formula, system, theory, remark, energy of mixing from BiBr3 and BiCl3 as such sheets [meV/atom]
Bi2Br3Cl3, nanosheet, optB88-vdW, doubtful: it includes the strain energy of another functional's geometry, 1.585
Bi2Br5Cl, nanosheet, WC, doubtful: it includes the strain energy of another functional's geometry, 0.551